Computed values

ZrIn3La3Te8 in R-3m | PET-OMAD-S (machine-learned potential) | bulk elastic modulus: 24 GPa
Hf3SSe3Te2 in Cm, +1.6% biaxial strain in the (100) plane, other dimensions held | MGGAC | calculated VBM–CBM gap: 0.62 eV
CdHg3Zn4Se8 in P3m1, on the lattice of CdHg3Zn4S8 | Stillinger-Weber (force field) | bulk elastic modulus: 91 GPa
Bi2Cu3Co3 in Amm2, cell parameters taken from Co3Cu3Sn2 | GGA-PBEsol | density of states within about 0.2 eV of the Fermi energy: 0.957 states/eV per atom | DOS spin polarization near EF: -31.12 % | largest on-site spin moment: 0.854 μB
MnPtPdNi in P2/m | MACE-MPA-0 (machine-learned potential) | lowest optical phonon frequency at Γ (imaginary shown as negative): 65.62 cm^-1
ZnMg3Ba4 in P4/mmm | LDA | calculated VBM–CBM gap: 0.00 eV
Sn4PdNiRu2Ta4 in I-4 | HSE (remark: doubtful) | hole effective mass (harmonic mean over directions): 0.561 m_e
Mn2NiSn3 in Cmmm | BEEF-vdW | E_f: -0.02 eV/atom